Within DFT (PBEsol), a substitutional Ti impurity at the Mn site in V$_6$MnIn (Pm$\bar{3}$, cubic) (1 out of 4) is found to have an energy of substitution of 0.61 eV. Within MS1, a substitutional Cd impurity at the In site in ordered In$_{0.25}$Ga$_{0.75}$N (R3m, rhombohedral) (1 out of 4) (remark: doubtful: it includes the strain energy of another functional's geometry) is found to have an energy of substitution of 2.03 eV. Within SCAN, Al substituting for Ge (site 2 of 5) in Sn6Ge5Si (P3m1) (1 in 15) (remark: doubtful: it includes the strain energy of another functional's geometry) is found to have an energy of substitution of -0.45 eV. Within hybrid DFT (HSE06), a substitutional P impurity at the Te site in Ba$_5$Bi$_2$OTe (P4/mmm, tetragonal) (1 out of 4) (remark: doubtful: it includes the strain energy of another functional's geometry) is found to have an energy of substitution of 2.35 eV. Within optPBE-vdW, Te substituting for Se (3-fold site) in SrMo6Se8 (R-3) (1 in 16) (remark: doubtful: it includes the strain energy of another functional's geometry) is found to have an energy of substitution of 1.03 eV. A substitutional Pb impurity at the Sn site in a sheet of SnPt$_2$Se$_6$ (1 out of 4) was studied in hybrid DFT (HSE06), where its energy of substitution equals 1.08 eV. A substitutional Cu impurity at the Li site (site 1 of 3) in Li$_7$TaO$_6$ (R3, rhombohedral) (1 out of 28) was studied in DFT (r2SCAN), where its energy of substitution equals 3.74 eV. A substitutional Sb impurity at the Si site in zinc metasilicate ilmenite (1 out of 8) was studied in SevenNet-l3i5+D3(BJ) (machine-learned potential), where its energy of substitution equals 5.19 eV. Se substituting for P in B2PAs (Cm) (under +1.2% of biaxial strain in the (10-10) plane ({211} on the underlying cubic axes), 1 in 9) was studied in hybrid DFT (HSE06) (remark: doubtful), where its energy of substitution equals 2.58 eV. Within DFT (r2SCAN), a substitutional Ga impurity at the Sn site (site 4 of 5) in ordered Sn$_{0.4375}$Ge$_{0.125}$Si$_{0.4375}$ (P2, monoclinic) (1 out of 14) is found to have an energy of substitution of 0.00 eV. Sb substituting for Se in MgZnSeTe (R3m) (1 in 7) was studied in LAK (remark: doubtful: it includes the strain energy of another functional's geometry), where its energy of substitution equals 3.09 eV. A substitutional Sn impurity at the Sb site (site 3 of 4) in InAl$_5$As$_2$Sb$_4$ (P3m1, trigonal) (1 out of 12) was studied in hybrid DFT (HSE06) (remark: doubtful: it includes the strain energy of another functional's geometry), where its energy of substitution equals 1.48 eV.